First-principles data

compound & case & method & half the switched polarization along c [μC/cm²] \\
\hline
wurtzite ZnO with Ga on 12.5% of the cation sites and compensating vacancies on 6.25% of the cation sites & stress-free, one quasi-random Zn39Ga6O48 cell, uniform polarization reversal through the layered hexagonal structure & DFT-LDA & 82.9 \\
w-AlN:Y with Y at 25% of cation sites, filling adjacent (0001) cation layers successively & free of stress, Al$_{36}$Y$_{12}$N$_{48}$ per cell, coherent 180° polarization switching through the hexagonal layered form & DFT (PBEsol) & 119.1 \\
layer-ordered wurtzite AlN with Y on 16.7% of cation sites, all in every second (0001) cation layer & free of stress, Al$_{40}$Y$_{8}$N$_{48}$ per cell, coherent 180° polarization switching through the hexagonal layered form & DFT-LDA & 122.1 \\
wurtzite-structure Zn$_{0.67}$Mg$_{0.33}$O with 8.33% cation-site occupancy by scandium and 4.17% charge-compensating metal-site vacancies & zero stress, single Zn$_{26}$Mg$_{16}$Sc$_{4}$O$_{48}$ SQS, homogeneous polarization switching via the nonpolar h-BN-like phase & DFT-LDA & 65.4 \\